Computed values

compound	space group	case	theory	remark	result
FeCo5Zn2	I4/mmm	(100) surface, 3.9 Å film	HSE	-	computed bandgap 0.00 eV
trigonal MgYNi$_2$Si$_2$	P$\bar{3}$m1	-	GGA-PBEsol	without LO-TO splitting	highest Γ-point phonon frequency 367 cm⁻¹
monoclinic Sb$_4$As$_2$S$_3$	C2/m	-	SevenNet-l3i5 (machine-learned potential)	doubtful: it relaxed to a cell whose proportions differ from the given one's by over 8%	bulk modulus B 20 GPa
MnCrAlO4	Imma	neutral Cr-on-Al antisite, 28-atom cell, from the pure elements	GGA-PBEsol	-	ΔE$_f$ 2.70 eV
Zr3RhCo2Ga3	P-62m	-	HSEsol	-	computed bandgap 0.00 eV
Hf2Zr2VN5	R-3m	S substituting for N (next to 3 Hf and 3 Zr), 1 in 20	HISS	-	total spin magnetic moment of the cell 9.947 Bohr magnetons; highest spin magnetic moment among all atomic sites 2.255 Bohr magnetons
tetragonal MgPd$_4$In$_3$	I4/mmm	Cd$_\text{Mg}$, sublattice concentration 1/4	LDA	doubtful: it includes the strain energy of another functional's geometry	substitutional energy 0.76 eV
monoclinic ordered Zr$_{0.25}$Ti$_{0.75}$Ge$_{0.75}$Si$_{1.25}$	P2	In$_\text{Ge}$ (next to 2 Ge, 3 Si, 3 Ti and 2 Zr), sublattice concentration 1/9	LDA	doubtful: it includes the strain energy of another functional's geometry	substitutional energy 1.40 eV
hexagonal La$_3$YO$_6$	P$\bar{6}$m2	Vac$_\text{O}$ (q = 0), supercell size: 30 atoms, reference: pure elements	SevenNet-0 (machine-learned potential)	-	ΔE$_f$ 5.21 eV
trigonal NbTi$_2$SiC$_4$	P3m1	B$_\text{C}$ (next to 3 Si and 1 Ti), sublattice concentration 1/16	r²SCAN+SOC	doubtful: it includes the strain energy of another functional's geometry	substitutional energy 0.91 eV
tetragonal germanium diselenide	I$\bar{4}$2d	Ti$_\text{Ge}$, sublattice concentration 1/16	PBEsol+DMFT	-	highest long-lived on-site d-electron moment in the paramagnetic (PM) phase 0.000 Bohr magnetons; largest equal-time local magnetic moment of any d shell 1.438 Bohr magnetons
trigonal Ag$_2$HfCl$_6$	P$\bar{3}$1m	free-standing 2D crystal, 1L	r²SCAN+rVV10	-	cleavage energy 0.18 J/m²